Simulation summary

the reaction Ir(hfac)(CO)2* + O* → Ir(hfac)(CO)* + CO2* on Ir(211), hfac: hexafluoroacetylacetonate by r2SCAN+rVV10//rev-vdW-DF2 (remark: the same calculation in rev-vdW-DF2 missed its lab check; only an estimate, as no saddle converged) → reaction barrier referenced to the separately adsorbed reactants 1.93 eV
reaction Rh(cod)(Cp)* + O* → Rh(cyclo[CH2CH2CHCHCH2CHCHCH])(Cp)* + OH* on Rh(100), cod: 1,5-cyclooctadiene by rev-vdW-DF2 (remark: this method missed its lab check; a lower path, on which other bonds change too, may exist) → reaction barrier referenced to the separately adsorbed reactants 1.57 eV